formula & symmetry & system & functional & result & experiment \\
\hline
Pt$_{2}$Fe$_{3}$ intermetallic & Immm & - & DFT-PBE & calculated density 13.58 g cm⁻³; average distance from each atom to its closest neighbor 2.655 Å; lattice parameter along the a axis 2.707 Å; unit cell dimension b 3.698 Å; lattice parameter c 13.62 Å; average nearest-neighbor distance at the 8-coordinate Pt site 2.668 Å & - \\
lithium niobate (LiNbO$_{3}$) & R3 & 71% unlike-species pairs, R3 ordering & DFT-PBEsol & calculated density 4.057 g cm⁻³; average distance from each atom to its closest neighbor 1.937 Å & LiNbO3 (R3c): density 4.7 g/cm³ (single crystal, Li-deficient) \\